Calculated properties

r2SCAN gives SrGeAs2O8 [C2/m] (on the lattice of SrGeP2O8) a static permittivity of 12.8. r2SCAN gives PbB2SiO6 [R-3] a static permittivity of 15.9. r2SCAN predicts that K2MgSiS4 [I-42m] has a static permittivity of 7.1. r2SCAN gives scheelite-type BaMoO4 (+1.6% uniaxial strain along [100]) a static permittivity of 9.5. Experiment gives unstrained BaMoO4 (I41/a) a static permittivity of 9.3 (ceramic, microwave frequency). PBEsol predicts that RbBaP [F-43m] (remark: doubtful) has a static permittivity of 11.1. r2SCAN predicts that polar orthorhombic ZrO2 (+1% biaxial strain in the (010) plane, other dimensions held) has a static permittivity of 27.7. In experiments on unstrained ZrO2 (phase not stated), the static permittivity is 25 (approximate value). LDA predicts that HfRhP [F-43m] (remark: doubtful) has a static permittivity of 20.6. r2SCAN+D3(BJ)-ATM gives SOBr2 [P21/m] a static permittivity of 4.5.